crystal, symmetry, case, observed, functional, remark, result
Li2TlAsS4, I-42m, "+1.5% biaxial strain in the (100) plane, other dimensions held", -, SCAN, doubtful, hole effective mass mh* harmonically averaged over directions 0.571 m_0
CI3F, "Pnma, #62", at 4.5 gigapascals, -, rVV10, -, hole effective mass mh* harmonically averaged over directions 0.777 m_0
Cs2PbHgCl6 (cesium lead mercury chloride), "Fm-3m, #225", uniaxially strained by -3.6% along [111], -, MS2, -, hole effective mass mh* harmonically averaged over directions 0.479 m_0
Ga4Al3As7, R3, at 6 GPa, -, SOGGA, -, hole effective mass mh* harmonically averaged over directions 0.188 m_0
Li9BiSb2 (lithium bismuth antimonide), "Immm, #71", under biaxial strain of +1.5% in the (001) plane, -, DFT-PBEsol, -, hole effective mass mh* harmonically averaged over directions 0.262 m_0; elastic strain energy 2.105 meV atom⁻¹; avg. in-plane stress (+ = tension) 1.242 GPa
C5H5ClIAs, P21/m, at 1 GPa, -, rVV10, doubtful, hole effective mass mh* harmonically averaged over directions 2.068 m_0
CuAgCdSiSe2Te2, "Ama2, #40", -, -, DFT (r2SCAN), -, hole effective mass mh* harmonically averaged over directions 0.320 m_0; total energy with respect to the C2-ordered phase 8.209 meV atom⁻¹
delafossite CuInO2, R-3m, +4.5% shear strain between [1-100] and [11-20], -, r²SCAN+D3(BJ)+SOC, doubtful, hole effective mass mh* harmonically averaged over directions 2.262 m_0
HfTi3Si2C6, "P3m1, #156", "under uniaxial strain of +2.4% in the [11-20] direction, other dimensions fixed", -, DFT-PBEsol, doubtful, hole effective mass mh* harmonically averaged over directions 2.562 m_0
C10H12O8, P-1, at 2 GPa, -, rVV10, doubtful, hole effective mass mh* harmonically averaged over directions 4.434 m_0
LuScTa2O8 (lutetium scandium tantalum oxide), "P2, #3", under biaxial strain of +1.5% in the (100) plane, -, DFT-PBEsol, -, hole effective mass mh* harmonically averaged over directions 2.032 m_0; elastic strain energy 2.861 meV atom⁻¹; avg. in-plane stress (+ = tension) 2.790 GPa
HgN3 (mercury nitride), "P21/c, #14", at 1.5 gigapascals, -, r²SCAN+D3(BJ), -, hole effective mass mh* harmonically averaged over directions 0.684 m_0
C3H9IPb, "P21/m, #11", -, -, SG4, doubtful, hole effective mass mh* harmonically averaged over directions 3.323 m_0
SiBr4, "I-43m, #217", at 1 gigapascals, -, PBEsol+D3(BJ), -, hole effective mass mh* harmonically averaged over directions 1.345 m_0
Zr2HfSn2Se10 (zirconium hafnium tin selenide), "P3m1, #156", -, -, rev-vdW-DF2, doubtful: the gap is so narrow that the bands may be inverted, hole effective mass mh* harmonically averaged over directions 0.530 m_0
Pb2Sc2O5 (lead scandium oxide), "P4/mmm, #123", fixed Ba2Sc2O5 cell, -, mBEEF, -, hole effective mass mh* harmonically averaged over directions 0.829 m_0
O, "C2/m, #12", at 6 gigapascals, -, r²SCAN+D3(BJ), doubtful, hole effective mass mh* harmonically averaged over directions 1.973 m_0
C28H12F4N4O2S2, P-1, -, -, PBEsol+D3, doubtful: the gap is so narrow that the bands may be inverted, hole effective mass mh* harmonically averaged over directions 2.148 m_0
CsLi2I3 (cesium lithium iodide), "P-4m2, #115", -, -, r²SCAN+SOC, -, hole effective mass mh* harmonically averaged over directions 0.982 m_0
C6H12N2O8, "P-1, #2", -, -, rVV10, doubtful, hole effective mass mh* harmonically averaged over directions 3.118 m_0
LiLuNiPb intermetallic, "F-43m, #216", under biaxial strain of +0.5% in the (001) plane, -, DFT-PBEsol, -, hole effective mass mh* harmonically averaged over directions 0.238 m_0; elastic strain energy 0.407 meV atom⁻¹; avg. in-plane stress (+ = tension) 0.767 GPa
Na2AuGaF6 (sodium gold gallium fluoride), "C2/m, #12", under biaxial strain of +0.5% in the (100) plane, -, hybrid DFT (HSE06), doubtful, hole effective mass mh* harmonically averaged over directions 6.023 m_0
NaAlS2 (sodium aluminum sulfide), "R-3m, #166", fixed AgAlS2 cell, -, v2-sregTM, doubtful, hole effective mass mh* harmonically averaged over directions 0.832 m_0
Hf2FePtSb2 (hafnium iron platinum antimonide), "I-42d, #122", -, -, DFT-PBEsol, -, hole effective mass mh* harmonically averaged over directions 1.177 m_0
Mg2Zn4Se5Te, "Cm, #8", under biaxial strain of +1% in the (100) plane, -, DFT-PBEsol, -, hole effective mass mh* harmonically averaged over directions 0.314 m_0; elastic strain energy 1.467 meV atom⁻¹; avg. in-plane stress (+ = tension) 1.004 GPa
Sb2S3, "R-3c, #167", -, -, DFT (LDA), -, hole effective mass mh* harmonically averaged over directions 0.910 m_0
rock-salt ZnO, -, -, "ZnO (wurtzite, P63mc): hole mass 0.59 m_e (single value)", TASK, doubtful, hole effective mass mh* harmonically averaged over directions 0.795 m_0
GaTaO4 (gallium tantalum oxide), "Imm2, #44", -, -, DFT-PBEsol, -, hole effective mass mh* harmonically averaged over directions 2.410 m_0; Hill-averaged shear modulus GH 85.73 GPa; VRH-averaged elastic modulus E 226.8 GPa; largest normal-mode wavenumber at the simulation cell's Brillouin-zone center 871.1 cm-1; total energy with respect to the Cmmm-ordered phase 35.12 meV atom⁻¹; Poisson's ratio (Voigt–Reuss–Hill average) 0.323
cotunnite-type CaF2, -, -, -, GLLB-SC, -, hole effective mass mh* harmonically averaged over directions 1.325 m_0
AgAlSnSe4 (silver aluminum tin selenide), "I-4, #82", -, -, DFT (r2SCAN), doubtful, hole effective mass mh* harmonically averaged over directions 0.390 m_0
NaTaF6 (sodium tantalum fluoride), "P42/mcm, #132", -, -, DFT (r2SCAN), -, hole effective mass mh* harmonically averaged over directions 4.543 m_0; Hill-averaged shear modulus GH 6.03 GPa; VRH-averaged elastic modulus E 17.01 GPa; elastic modulus C11 56.08 GPa; elastic modulus C12 23.65 GPa
C5OsSe5, C2/c, -, -, DFT (LDA), -, hole effective mass mh* harmonically averaged over directions 1.098 m_0